With PBEsol+DMFT, we obtain for substitutional B on the O site (B_O) (site 2 of 2) in orthorhombic KSrNb2O6 (Cmmm) (sublattice concentration 1/18) a largest lasting moment of a d shell in the paramagnet of 0.131 μB and a largest instantaneous moment of a d shell of 1.506 μB.
With HSE06, we obtain for the (1 1 0) surface of tetragonal TaPd2Cu (P4/mmm) (6.0 Å thin film) a work function of 4.53 eV.
Calculations on the (1 0 0) surface of tetragonal La2Rh2Pd (P4/mbm) (3.7 Å thin film) with PBEsol yield a work function of 2.95 eV.
Calculations on a two-dimensional structure of tetragonal MnFeS2 (P-4m2) (2 monolayers) with rVV10 (remark: doubtful) yield a net magnetic moment of 0.25 μB/atom.